Computed values

| Compound | Space group | Case | Method | Result |
|---|---|---|---|---|
| tetragonal InAgSr6 | I4/mmm | -0.75% uniaxial deformation along [110] | PBEsol | D(E) averaged from about 0.2 eV below to about 0.2 eV above EF 0.949 states/eV per atom; strain-induced change in total energy 0.242 meV/atom; axial stress under uniaxial loading (tensile positive) -0.187 GPa |
| orthorhombic Zn2NiIr2Ti3Si | Amm2 | - | LDA | D(E) averaged from about 0.2 eV below to about 0.2 eV above EF 0.576 states/eV per atom |
| tetragonal In4AgHf5 | P4/mmm | - | PBEsol | D(E) averaged from about 0.2 eV below to about 0.2 eV above EF 0.612 states/eV per atom |
| orthorhombic InZnY | Imm2 | - | LDA | D(E) averaged from about 0.2 eV below to about 0.2 eV above EF 0.530 states/eV per atom |
| Heusler SnCuNi2 | - | (111) biaxial strain, ε∥ = -3%, ε⊥ = 0 | HSE06 | D(E) averaged from about 0.2 eV below to about 0.2 eV above EF 0.345 states/eV per atom; Fermi-surface average of vF 9.450 10⁵ m/s; strain-induced change in total energy 30.82 meV/atom; mean in-plane normal stress in the tension-positive convention -13.76 GPa |
| monoclinic TaPtS2Se2 | C2/m | - | LDA | D(E) averaged from about 0.2 eV below to about 0.2 eV above EF 0.565 states/eV per atom |
| orthorhombic Pd2CoTi3Ge3 | Amm2 | -0.5% equibiaxial strain in (001) | PBEsol | D(E) averaged from about 0.2 eV below to about 0.2 eV above EF 0.818 states/eV per atom; strain-induced change in total energy 0.755 meV/atom; mean in-plane normal stress in the tension-positive convention -1.292 GPa |
| tetragonal Co4EuP3 | P4/mmm | +2% equibiaxial strain in (001) | r2SCAN | D(E) averaged from about 0.2 eV below to about 0.2 eV above EF 0.518 states/eV per atom; degree of spin polarisation around EF 19.71 %; largest on-site spin moment 6.780 Bohr magnetons; strain-induced change in total energy 10.52 meV/atom; mean in-plane normal stress in the tension-positive convention 5.929 GPa |